a free-standing (011) film of 8 cation layers cut from polar orthorhombic (Pca21) ZrO2, polar axis c, at +1.5% biaxial strain, with 1 × (OH⁻ added on the positive face and H⁺ added on the negative face) per 39 Å² cell / HSE06 on r2SCAN+rVV10 geometries (remark: not checked against measurements) / surface formation energy (mean of both faces, relative to the equally strained crystal and free H2O at 0 K): 1.06 J m-2 / energy relative to the bulk monoclinic (P21/c) phase without strain and free H2O at 0 K: 404.1 meV per cation / bulk energy change from the unstrained monoclinic (P21/c) phase to the parent crystal at the slab's strain: 80.8 meV per cation
a free-standing (111) film of 5 cation layers cut from cubic P-43m HfO2, at +1.5% biaxial strain, bare, held to its symmetry / one-shot HSE06 on r2SCAN+rVV10 orbitals and geometries (remark: not checked against measurements; keeps its phase only while its symmetry is held) / surface formation energy (mean of both faces, relative to the equally strained crystal): 1.26 J m-2 / E − E_bulk(monoclinic P21/c, unstrained): 556.1 meV per cation
free-standing Hf₀.₅Zr₀.₅O₂ slab (parent phase: non-polar orthorhombic Pbcn, orientation: (101), cation layers: 8), hkl relative to a 4.9 Å × 5.7 Å × 5.2 Å cell, alternating Hf and Zr cation planes, unpassivated / LDA on r2SCAN+rVV10 geometries (remark: not checked against measurements; it may have no barrier to the lower form; only metastable) / surface formation energy (mean of both faces): 1.66 J m-2 / E − E(bulk monoclinic P21/c): 723.3 meV per cation / absolute electrostatic potential energy difference between the vacuum regions on either side of the slab: 0.85 eV